First-principles data

gaseous Ti(NH2)2(NMe2) (name: diamido(dimethylamido)titanium) was studied in binary-encounter-Bethe (BEB) theory on G0W0 levels//ωB97X-D3(BJ) (remark: not checked against measurements), where its total electron-impact ionization cross section at 50 eV equals 18.1 Å², its total electron-impact ionization cross section at 70 eV equals 19.1 Å², its total electron-impact ionization cross section at 100 eV equals 18.7 Å², its total electron-impact ionization cross section at 200 eV equals 14.9 Å², its total electron-impact ionization cross section at 500 eV equals 8.83 Å² and its total electron-impact ionization cross section at 1000 eV equals 5.37 Å².
Within rev-vdW-DF2//r2SCAN+rVV10, the etch step (*NH)(*O)Si(OH)2 + H2O(g) → (*O)Si(OH)3 + *NH2 (H2O breaking the Si-N back bond, with a neighbouring group of the surface as the proton's relay; once the site has reacted with 1 H2O) on NH2/OH/NH-terminated a-Si2N2O (1.7, 3.4 and 3.4 groups/nm², respectively) (Si site, reactant r(Si-O) = 1.62, 1.63, 1.66 Å and r(Si-N) = 1.71 Å, rupture of the 1.71 Å bond, A_cell = 1.18 nm²) (remark: not checked against measurements; its edge-sharing tetrahedra may be unusually reactive; one patch of a glass that a learned potential made; one site of one small amorphous model; the surface is metastable, as it has a lower form) is found to have a reaction energy (from the separated reactants to the product) of 0.87 eV.
A C interstitial defect in Au [Fm-3m] (most favorable position, C 4-fold coordinated by Au) was studied in DFT (r2SCAN), where its Bader charge of C equals -0.29 e and its Bader volume of C equals 8.2 Å³.
Within DFT (r2SCAN), one He atom captured by the Si monovacancy in RuSi [Pm-3m] (He surrounded by 8 Ru and 6 Si, including the cost of creating the vacancy, relative to gas-phase He and pure elemental Si) (remark: not checked against measurements) is found to have a solution energy (without zero-point energy) of 1.79 eV and a solution energy (with zero-point energy) of 1.89 eV.
Within ωB97M-V/SMD//B3LYP-D4, SiF3–NHBH2 + H2O (aqueous Si–N cleavage, SiBN cluster model) (associative reaction in pure water with 3 more waters included explicitly, alternative to the lowest route found) (remark: this method missed its lab check; rough, as a constrained structure stands in for a saddle; a structure keeps a stray imaginary mode; ωB97M-V's Si-N barriers are far below those from measured etch rates) is found to have a Gibbs energy barrier at 25 °C (largest rise from the reactants or any minimum reached first) of 52.0 kJ/mol.
Within rev-vdW-DF2, the band of the rock of CH3 bonded to Si (mixed with the antisymmetric Si-C stretch of CH3 bonded to Si; the 3rd highest in wavenumber of 3 such; 2 modes per cell) at the reacting site before the step O-SiMe3* + Sn(NMe2)4 → O-Sn(NMe2)3* + SiMe3(NMe2) (earlier: SiMe3(NMe2) binds at O-H and loses NMe2 as HNMe2) on hydroxylated α-cristobalite SiO2(101) (single silanols, 4.9 OH/nm²) (computational cell 1.6 nm² in area) (remark: not checked against measurements) is found to have an infrared intensity (per cell, field normal to the surface) of 0.6 km/mol.
Within rev-vdW-DF2, 4L GaS (stacking sequence AbbA CaaC AccA CbbC, from the bottom) (stacking listed bottom to top, anions in uppercase) (remark: not checked against measurements) is found to have a lattice constant (fixed at the lone layer's) of 3.600 Å, an electrostatic potential step (vacuum above minus below) of 0.0 mV and an out-of-plane 2D polarization (positive upward) of 0.000 pC/m.
a near-interface N dangling bond with two Si back bonds for Si3N4 on polar-oriented Al0.25Ga0.75N (1.8 Å into amorphous Si3N4 from interface 2 (N face, (000-1), of Al0.25Ga0.75N)) was studied in HISS (remark: one site in one model; shallow levels aren't counted), where its stable charge with the Fermi level at the VBM of Al0.25Ga0.75N equals 0.00 e and its stable charge with the Fermi level at the CBM of Al0.25Ga0.75N equals -1 e.
Within BEEF-vdW on rescaled rev-vdW-DF2 geometries, interstitial O in the subsurface of Sc-terminated ScSi(010) (axes c < a < b, the most weakly bound atom of an adsorbed layer of 10.3 O atoms/nm² (6 per cell), with the others left on the surface, most stable site up to 2.15 Å deep) (remark: the same calculation in rev-vdW-DF2 missed its lab check on pure metals; a whole plane shifted sideways, so it may depend on the slab's size; metastable, as a structure with another adatom moved lies lower; reference state: metastable, as a structure with a displaced host atom lies lower) is found to have an energy relative to O on the surface of 0.68 eV.
Within r2SCAN on HSE06 geometries, Zn on the Al site neighboring Ga on the Al site in corundum (Al2O3) (charge 0, spin 1/2, about C1 symmetry, nucleus: O with 2 Al at 1.81 to 1.89 Å, 1 Zn at 1.91 Å and 1 Ga at 2.01 Å, 4.1 Å from the atom with the most spin) (remark: HSE06, which gave the structure, may spread the hole too far; in a test radical the isotropic part was over 25% off the all-electron value) is found to have an isotropic ¹⁷O hyperfine coupling a of -17.3 MHz and an axial ¹⁷O hyperfine coupling b (A∥ = a + 2b) of -15.0 MHz.
A Zn atom (bonded to 4 O at 1.93 to 2.01 Å) in amorphous In-Zn oxide (In:Zn = 1:2) (defect-free, quenched sample 5) was studied in r2SCAN with semicore states (remark: such values missed their lab check; a learned potential made the glass), where its quadrupole coupling C_Q of ⁶⁷Zn equals -8.5 MHz.
A H interstitial defect in cubic BAs [F-43m] (charge 0, C3v symmetry, local vibrational mode: the 4th highest of 4, a bend or wag of H across its bond to B, 2-fold degenerate, in a phonon gap) was studied in DFT (r2SCAN), where its share of the mode's kinetic energy (on the defect's H) equals 0.46, its share of the mode's kinetic energy (on a nearby B, the highest in share of 3 such) equals 0.08, its share of the mode's kinetic energy (on a nearby B, the 2nd highest in share of 3 such) equals 0.07, its share of the mode's kinetic energy (on a nearby B, the 3rd highest in share of 3 such) equals 0.07 and its share of the mode's kinetic energy (on a B 1.21 Å from the defect's H) equals 0.05.